Crystal, Symmetry, System, Theory, Work function [eV]
GaMg2Pd2, "Immm, No. 71", (101) surface plane, r²SCAN, 3.8
Ge2Zn2Zr, "Cmcm, No. 63", (010) surface plane, r²SCAN, 4.2